r2SCAN+D4 run on Ge4As2Te7 (R-3m) finished: formation energy = 0.00 eV per atom
r2SCAN meta-GGA run on V3Mo2Ru (#65) finished: formation energy = -0.26 eV per atom
rev-vdW-DF2 run on Ba2Zn (#139) finished: formation energy = -0.18 eV per atom
r2SCAN+rVV10 run on L21 ScNi2Sn finished: formation energy = -0.56 eV per atom
HSE06 hybrid DFT run on HgCd4Te5 (#82) finished: formation energy = -0.53 eV per atom
r2SCAN+rVV10 run on NbAu3 (#139) finished: formation energy = -0.04 eV per atom
rev-vdW-DF2 run on ZrSBr (#59) finished: formation energy = -1.62 eV per atom
r2SCAN+U run on Ni11V6O26 (#2) finished: formation energy = -1.80 eV per atom
r2SCAN meta-GGA run on YScNi (#11) finished: formation energy = -0.28 eV per atom
r2SCAN meta-GGA run on CaPt4Si2 (#136) finished: formation energy = -0.92 eV per atom
r2SCAN meta-GGA run on LiFeSiO4 (Pna21) finished: formation energy = -2.34 eV per atom
r2SCAN+U run on alpha-nickel molybdate finished: formation energy = -1.74 eV per atom; vs lab value: formation enthalpy = -251.3 kcal/mol (298 K)